compound & space group & system & method & remark & result \\
\hline
Al/Ni-terminated (110) face of NiAl with one molybdenum atom substituted at a top-layer aluminum site & - & - & r2SCAN+rVV10 on rescaled rev-vdW-DF2 geometries & the same calculation in rev-vdW-DF2 missed its lab check on pure metals & substitution energy (Mo taken from solid Mo, Al returned to solid Al) 2.52 eV; segregation energy (from the like site 4.2 Å deep, negative if this site is favored) -0.01 eV \\
hydroxylated wurtzite ZnO(0001), with 5.6 bridging OH per nm², after replacing 5.5 OH per nm² by Br & - & removal of one surface atom as ZnBr2(g), 1.08 nm² cell & RPBE//r2SCAN+rVV10 & not checked against measurements; an upper bound; the polar slab has an unscreened field & removal energy (at the easiest site found, with any ligands taken from the surface) 1.90 eV \\
HfO$_2$, tetragonal, S.G. P42/nmc & - & in-plane lattice fixed to the polar phase's (101) plane at +1% biaxial strain, most stable orientation of this phase & LDA & not checked against measurements & mean optical permittivity 5.21 \\
bare Mo(110) & - & reaction SiH3(NiPr2) → SiH2(NiPr2)* + H* (SiH3(NiPr2) = (diisopropylamino)silane) at a full inhibitor layer of aniline (bound by aniline → C6H6N* + ½ H2; 2.6 per nm²), 1.54 nm² cell, gas at 10 Pa & transition-state theory on rev-vdW-DF2//r2SCAN+rVV10 & not checked against measurements; with estimated vibrations & Arrhenius activation energy of the reaction from the adsorbed state (250 °C) 1.33 eV; log10 of the rate constant of the reaction from the adsorbed state in s⁻¹ (250 °C) -0.8; log10 of the reaction probability per collision (250 °C) -14.5 \\
gold & No. 225 & F$_{\mathrm{Au}}$ center & RPBE + defect scattering theory & - & residual resistivity in the dilute limit 4.50 μΩ cm per at.% \\
C–Bi pair (neutral atoms, isolated) & - & lowest-energy electronic solution found, head-on encounter, energy as E$_{CM}$ & scalar-relativistic LDA & not checked against measurements & distance of closest approach (at 300 eV) 0.682 Å; distance of closest approach (at 1000 eV) 0.4679 Å; distance of closest approach (at 3000 eV) 0.3092 Å \\
cobalt monosilicide & No. 198 & free-standing (100) nanofilm (thickness 1.1 nm), 20-atomic-layer slab, both sides Co/Si-terminated and cleaved 0.87 Å above the next Co/Si plane, top side covered by an ordered O overlayer (5.2 atoms nm⁻²), at 300 K, current parallel to the more conductive in-plane <100> axis & r2SCAN & not checked against measurements; magnetic here, unlike the bulk, perhaps spuriously; for the clean film: functionals differ widely on its moments & ratio to the clean film's ballistic conductance (along the same crystal direction) 0.809 \\
methylated amorphous SiO$_2$ as a model for SiOCH, with 2.8 Si–CH$_3$ nm⁻² and 1.4 OH nm⁻² & - & reaction BuSH → SBu* + H* (by S-H scission, opening one of the surface's Si-O bonds; BuSH = butanethiol), surface cell area 1.45 nm², p = 10 Pa & transition-state theory on HSE06-D3(BJ)//r2SCAN+rVV10 & r2SCAN+rVV10 missed its lab check on sticking probabilities; one patch of a glass that a learned potential made; the product can fall back, so it assumes a further step that takes 1 s; the slab may have a lower form & log10 of the net rate per site in s⁻¹, ignoring competing reactions (150 °C) -9.3; log10 of the net rate per site in s⁻¹, ignoring competing reactions (250 °C) -10.2; log10 of the net rate per site in s⁻¹, ignoring competing reactions (350 °C) -10.8; log10 of the net rate per site in s⁻¹, ignoring competing reactions (450 °C) -11.2 \\
breakdown of Hf(NH$_2$)Cl already adsorbed on Hf/N-terminated HfN(100) into HfCl* and NH$_2$* & - & - & harmonic transition-state theory on optB88-vdW//rev-vdW-DF2 & the same calculation in rev-vdW-DF2 missed its lab check on barriers; the program warned about an electronic state & log10 of the forward rate constant in s⁻¹ (200 °C) -3.4; log10 of the forward rate constant in s⁻¹ (300 °C) -0.5; log10 of the forward rate constant in s⁻¹ (400 °C) 1.4; log10 of the backward rate constant in s⁻¹ (300 °C, per site at unit coverages) 12.0 \\
Pt(CH$_3$C(O)CHC(CH$_2$)O)* → Pt* + CH$_3$C(O)CHC(CH$_2$)O* on Pt(111) & - & - & rev-vdW-DF2 & this method puts whole depositions too far uphill & reaction energy (each species adsorbed separately) 0.56 eV \\
amorphous InGaZnO4 with 6.9 OH per nm² & - & reaction O-H* + HfCl4 → O-HfCl3* + HCl, 1.16 nm² cell & HSE06-D3(BJ)//r2SCAN+rVV10 & not checked against measurements; one patch of a glass that a learned potential made; the slab has a lower form & reaction energy (from the separated reactants to the adsorbed products) -2.01 eV; reaction energy (from the separated reactants to the separated products) -1.51 eV; desorption energy of the gaseous product 0.50 eV \\
dissociation of HfH$_2$Cl into HfHCl and H in the gas phase & - & - & PBE0-D3(BJ)//ωB97X-D3(BJ) & not checked against measurements & bond dissociation energy at 0 K 3.10 eV \\
Al(acac)Cl$_2$ adspecies on the (110) surface of Al/Rh-terminated RhAl & - & acac: acetylacetonate & RPBE//rev-vdW-DF2 & the same calculation in rev-vdW-DF2 missed its lab check & adsorption energy (negative if bound) 0.68 eV; formation energy (against Al(s), CH4(g), H2O(g), HCl(g) and H2(g)) 2.92 eV \\
H* on Nb(110) & - & H coverage 1.6 atoms/nm², lowest-energy site & rev-vdW-DF2 & - & height of H above the clean surface's top atoms 1.08 Å; distance from H to the nearest Nb 2.03 Å; Bader charge of H -0.57 e \\
amorphous In-Ga-Zn oxide (In:Ga:Zn = 1:2:1) & - & O atom (bonded to 3 Ga at 1.85 to 1.91 Å), defect-free, quenched sample 1 & r2SCAN & such values missed their lab check; a learned potential made the glass & quadrupole coupling C_Q of ¹⁷O 4.42 MHz; field-gradient asymmetry η 0.61 \\
one Ir atom on suspended single-layer 1H-MoS$_2$ with two adjacent S2 double vacancies, each an empty column & - & - & HSE06+rVV10 on r2SCAN+rVV10 geometries & not checked against measurements; a trap on the path costs more to leave; assumes that the spin changes freely; leaving the opening costs more & barrier to pass through the sheet from where it lands 0.51 eV \\
reaction Ti(Cp)* → Ti* + (Cp)* on Si-terminated TiSi(210) (axes b < c < a) & - & - & harmonic transition-state theory on r2SCAN+rVV10//rev-vdW-DF2 & the same calculation in rev-vdW-DF2 missed its lab check on barriers; DFT didn't follow the whole path & log10 of the forward rate constant in s⁻¹ (200 °C) -8.5; log10 of the forward rate constant in s⁻¹ (300 °C) -4.7; log10 of the forward rate constant in s⁻¹ (400 °C) -2.1; log10 of the backward rate constant in s⁻¹ (300 °C, per site at unit coverages) 10.3 \\
hydroxyl-terminated α-Al$_2$O$_3$(0001) at a bridging OH coverage of 15.3 nm⁻² & - & surface O atom (bonded to H and 2 Al, and to Ge of the adsorbate; donating 2 H bonds to O; 0.1 Å above the adsorbate-free surface's top heavy atom) beside intact adsorbed GeCl2, adsorption density 0.73 nm⁻² & HSE06 ΔSCF on r2SCAN+rVV10 geometries & its lab check passed, but had no case like this & core-level O 1s binding energy (from the vacuum level of the adsorbate-free surface, calibrated to one measured line) 536.11 eV; core-level O 1s binding-energy shift (relative to the substrate's own line) 1.95 eV \\
SiON wet-etch step in which HF$_2$⁻ cleaves the Si-O bond of the model cluster Si(NH$_2$)$_2$(OH)-OSiH$_3$ in water & - & 3 extra explicit H2O, [etchant] = 1 M, associative pathway & r2SCAN-D4/SMD//B3LYP-D4 & this method missed its lab check & Gibbs energy of the third intermediate relative to the separated reactants (adduct, 25 °C) -46.3 kJ/mol; Gibbs energy of the fourth transition state relative to the separated reactants (Si-O breaks, 25 °C) 20.5 kJ/mol; Gibbs energy of the product complex relative to the separated reactants (25 °C) -42.6 kJ/mol \\
tantalum metal & No. 229 & free-standing (111) nanofilm (thickness 1.15 nm), 12 atomic layers thick, [1$\bar{2}$1] transport direction, T = 300 K & PBEsol + non-self-consistent spin-orbit coupling on rescaled r2SCAN geometries & not checked against measurements; functionals differ widely on its moments & ballistic conductance per width (Fermi level shifted by -0.2 eV) 10.2 G₀/nm; ballistic conductance per width (Fermi level shifted by -0.1 eV) 8.58 G₀/nm; ballistic conductance per width (Fermi level shifted by +0.1 eV) 6.29 G₀/nm; ballistic conductance per width (Fermi level shifted by +0.2 eV) 7.10 G₀/nm \\
CHCC(CH)CHC adsorbed on Ru(10-15) & - & - & RPBE//rev-vdW-DF2 & the same calculation in rev-vdW-DF2 missed its lab check & formation energy (against CH4(g) and H2(g)) 8.13 eV \\
atomic H adsorbed on Ge(110), with one H on each top Ge atom & - & 0.74/nm² coverage & r2SCAN+rVV10 & at best metastable, as a reacted form is lower in r2SCAN+rVV10; a bond of the surface opens & net Bader charge on the adsorbate -0.32 e; vacuum level shift on adsorption 0.05 eV; magnitude of the adsorbate's Hirshfeld spin moment 0.02 μB \\
Al_5/TiN(111)-Ti (clean surface, Ti-terminated) & - & unreacted with the surface & r2SCAN+rVV10 & this method missed its lab check; a larger cell may hold a lower, longer shape; the slab's magnetism may be an artefact & energy of the heaped or upright form less the flat-lying form 1.39 eV \\
interstitial H in a stack of amorphous HfO2 between Ru(0001) electrodes & - & 1.1 Å from the electrode's outer plane at interface 1, 10.5×10¹³ per cm² & LAK & one site in one model; not checked against measurements & formation energy at the electrode's Fermi level (against H2 molecules) -0.35 eV \\
Si$_{0.5}$Ge$_{0.5}$(100)-(2×1) slab with one Cl adsorbed on each atom of the surface dimers & - & reaction SiH4 → SiH3* + H* (opening one of the surface's Si-Ge bonds), surface cell area 1.22 nm², p = 10 Pa & transition-state theory on ωB97M-V//r2SCAN+rVV10 & r2SCAN+rVV10 missed its lab check on sticking probabilities; one random arrangement of the alloy; the product can fall back, so it assumes a further step that takes 1 s; with estimated vibrations & log10 of the net rate per site in s⁻¹, ignoring competing reactions (150 °C) -20.7; log10 of the net rate per site in s⁻¹, ignoring competing reactions (250 °C) -16.4; log10 of the net rate per site in s⁻¹, ignoring competing reactions (350 °C) -14.4; log10 of the net rate per site in s⁻¹, ignoring competing reactions (450 °C) -14.0 \\
hydrogenated amorphous silicon nitride (SiN:H) with 20% H (modelled as Si44N62H26) & - & one Kr atom, at one cell's lowest site, centred 2.15 Å from the nearest atom of the undisturbed glass, closest contact Kr to H 2.34 Å & r2SCAN+rVV10 & not checked against measurements; the glass is a bond-switching model & solution energy (from the free gas, negative if bound) 0.73 eV; zero-point correction to the solution energy 0.02 eV \\
amorphous SiO$_2$ network averaging 1/6 OH group per Si atom (model stoichiometry Si$_{36}$O$_{75}$H$_6$) & - & reaction Si-O + NH3 → Si-NH2 + H-O of one molecule with one Si-O bond, one bond chosen as representative, 1.62 Å long, coordination 4 O at the attacked Si and 2 Si at the leaving O, angle at that O 137° & r2SCAN+rVV10 & barely checked against measurements; the glass is a bond-switching model; probably about 0.2 eV too low, to judge by coupled cluster on molecules & transition-state energy (relative to the free gas and the empty glass) 1.53 eV; activation barrier (from the molecule's lowest state beside the bond) 1.74 eV \\
ferroelectric LN & - & Y$_{\mathrm{Nb}}$ center, chemical potentials referenced to the elemental phases & r2SCAN with HSE06 band edges & not checked against measurements & formation energy with Fermi level in mid gap 1.10 eV; most stable charge with Fermi level in mid gap -2 e \\
the aqueous cleavage of the Si-Ge bond of SiH(SiH3)2-GeH3 (a cluster model of SiGe) by HF2⁻ & - & 3 further explicit waters, etchant at 1 mol/L, associative path & ωB97M-V/C-PCM//B3LYP-D4 & this method missed its lab check; the change with temperature is unreliable; a lower path may exist; ωB97M-V's barriers for Ge and SiGe are far above those from measured etch rates & log10 of the Eyring rate per bond in s⁻¹ (80 °C, 1 mol/L of etchant) -4.7 \\
uncovered (111) face of copper & - & C atom (bonded to 3 H and I) of intact adsorbed CH3I, adsorption density 1.14 nm⁻² & r2SCAN ΔSCF on r2SCAN+rVV10 geometries & not checked against measurements & core-level C 1s binding-energy shift (relative to C bonded to 3 H and I in gaseous CH3I, after adding the adsorbate-free surface's work function) -2.53 eV; initial-state part of the C 1s shift (relative to C bonded to 3 H and I in gaseous CH3I, after adding the adsorbate-free surface's work function) 1.01 eV; final-state (screening) part of the C 1s shift (relative to C bonded to 3 H and I in gaseous CH3I, after adding the adsorbate-free surface's work function) -3.54 eV \\
single V atom on S-deficient freestanding monolayer 1H-MoS$_2$, one S atom removed from the top surface & - & - & r2SCAN+rVV10 & this method missed its lab check & binding energy (at its deepest site, against the free atom, positive if bound) 4.15 eV; energy relative to the free atom (at the transition state for passing through) -0.70 eV; energy relative to bulk V (at its deepest site) 0.76 eV; energy relative to bulk V (at the transition state for passing through) 4.21 eV; energy relative to an adatom on the pristine sheet (at its deepest site) -1.71 eV; energy relative to an adatom on the pristine sheet (at the transition state for passing through) 1.74 eV \\
lanthanum-doped wurtzite AlN (8.33% of cation sites) & - & fully relaxed, single Al$_{44}$La$_4$N$_{48}$ SQS, single domain & HSE06 & not checked against measurements & elastic constant C11 338 GPa; elastic constant C12 136 GPa; elastic constant C13 110 GPa; elastic constant C33 335 GPa; elastic constant C44 99 GPa \\